Computed values

Ti3WCo2 (P4/mmm) / SevenNet-0 (machine-learned potential) / lowest optical-branch frequency at the BZ center (negative for an imaginary mode): 61.59 1/cm
elpasolite Cs2NaSbCl6, Vac_Cl^{×}, vs. pure elements, 40 atoms/cell / r²SCAN / formation energy E_f: 2.90 eV
Zn2AlTe4 (P-42m), Cd_Al, substitution level 1/4 / PBEsol / mean density of states in a window of roughly ±0.4 eV centred on EF: 0.568 states/eV per atom
Ru3Ni(11-20) surface (P-6m2), 5.3-Å-thick slab / r²SCAN (remark: doubtful) / ⟨dNN⟩: 2.485 angstrom / separation of the film's two opposite outermost atomic planes: 3.866 angstrom / shortest interatomic contact: 2.411 angstrom